Simulation summary

We ran GGA-PBEsol on cubic Laves phase TiCr2 (-1.5% biaxial strain in the (001) plane) and found that its electronic DOS in a window of about ±0.2 eV centered on the Fermi energy is 0.538 states/eV per atom, its strain energy Es is 5.695 meV/atom and its average in-plane stress (tensile positive) is -4.770 GPa.
When Ti2NiSi [P4/mmm] (on the lattice of V2NiSi) is calculated with GGA-PBEsol, the electronic DOS in a window of about ±0.2 eV centered on the Fermi energy is 0.807 states/eV per atom, the Fermi velocity averaged over the Fermi surface is 3.931 10⁵ m/s and the maximum spin magnetic moment on a single atom is 0.000 Bohr magnetons.
We ran rev-vdW-DF2 on Ti2NbN3 [Immm] and found that its electronic DOS in a window of about ±0.2 eV centered on the Fermi energy is 0.420 states/eV per atom.
We ran HSE on Mn2CoGe [F-43m] (+4.5% shear strain between [110] and [001]) (remark: doubtful: the run may have ended in a false, metastable or unconverged electronic or spin state) and found that its electronic DOS in a window of about ±0.2 eV centered on the Fermi energy is 0.159 states/eV per atom, its spin polarisation near the Fermi level is 70.75 %, its maximum spin magnetic moment on a single atom is 3.974 Bohr magnetons, its strain energy Es is 6.193 meV/atom and its shear stress τ is 3.279 GPa.
When SrPdNiZn [R3m] is calculated with MS2, the electronic DOS in a window of about ±0.2 eV centered on the Fermi energy is 0.625 states/eV per atom and the Fermi velocity averaged over the Fermi surface is 4.428 10⁵ m/s.
When Fe4Ga3 [I4/mmm] (on the lattice of Fe4Al3) is calculated with LDA, the electronic DOS in a window of about ±0.2 eV centered on the Fermi energy is 0.539 states/eV per atom, the spin polarisation near the Fermi level is -20.04 % and the maximum spin magnetic moment on a single atom is 2.396 Bohr magnetons.
When BaAgAl [P4/nmm] is calculated with HSE, the electronic DOS in a window of about ±0.2 eV centered on the Fermi energy is 0.758 states/eV per atom.
When Pt2Au3 [R-3m] (+2% biaxial strain in the (0001) plane, other dimensions held) is calculated with LDA, the electronic DOS in a window of about ±0.2 eV centered on the Fermi energy is 0.502 states/eV per atom.
When HfPt2Ga [P63/mmc] (-0.75% biaxial strain in the (11-20) plane) is calculated with GGA-PBEsol, the electronic DOS in a window of about ±0.2 eV centered on the Fermi energy is 0.424 states/eV per atom, the strain energy Es is 1.884 meV/atom and the average in-plane stress (tensile positive) is -2.443 GPa.
We ran optB88-vdW on Sc3MoSn2N2 [P3m1] and found that its electronic DOS in a window of about ±0.2 eV centered on the Fermi energy is 0.353 states/eV per atom.
We ran GGA-PBEsol on LiCuC2 [P4/mmm] and found that its electronic DOS in a window of about ±0.2 eV centered on the Fermi energy is 0.057 states/eV per atom, its Voigt–Reuss–Hill shear modulus is 27.08 GPa, its isotropic Young's modulus in the Voigt–Reuss–Hill (VRH) scheme is 70.01 GPa, its elastic constant C11 is 62.00 GPa, its elastic constant C12 is 6.88 GPa and its elastic constant C13 is 1.58 GPa.
We ran r²SCAN on Sr2Ga3Ge [Pmm2] (on the lattice of Sr2Al3Ge) and found that its electronic DOS in a window of about ±0.2 eV centered on the Fermi energy is 0.281 states/eV per atom, its isotropically averaged Drude plasma energy is 3.079 eV and its direction-averaged ρλ is 32.28 10⁻¹⁶ Ω m².